First-principles data

At the PET-OMat-S (machine-learned potential) level, Pt1 Ru1 Ti1 W1 [P4mm] shows an elastic stiffness c44 of 84.86 GPa and a Poisson's ratio (Voigt–Reuss–Hill average) of 0.369.
According to DFT-LDA, HfZrI8 [P2] has a ΔHf of -1.45 eV per atom.
At the PET-OMat-S (machine-learned potential) level, AgGaSeTe [Fmmm] shows a lowest zone-center optical phonon frequency (negative if imaginary) of -55.37 cm-1.
According to MACE-MPA-0 (machine-learned potential), Ag1 Cd1 Cu1 [Imma] (+2% biaxial strain in the (010) plane, other dimensions held) has a strain energy per atom of 7.097 meV atom⁻¹ and an avg. in-plane stress (+ = tension) of 3.070 GPa.
At the SevenNet-0 (machine-learned potential) level, Al1 As6 Ga5 [Cm] (+1.6% uniaxial strain along [001]) shows a volume per atom of 23.9 Å3/atom.
According to DFT (PBEsol), In2GaPAs2 [P3m1] (+3% uniaxial strain along [0001]) has a lattice parameter along the a axis of 4.130 Å, a lattice constant c of 10.51 Å, a density of 5.135 g/cm³, an average nearest-neighbour interatomic distance of 2.530 Å, a distance from indium to the closest atom in its first coordination shell of 2.555 Å and a longest In–X distance (X = first-shell neighbor) of 2.686 Å.
According to HSE06@PBE, Ga5AlP3As3 [Pmm2] (-1% uniaxial strain along [001]) has a calculated Eg^dir of 1.979 eV.
At the DFT (PBEsol) level, C3 Hf4 N1 [Pm-3m] shows a volume per atom of 12.0 Å3/atom.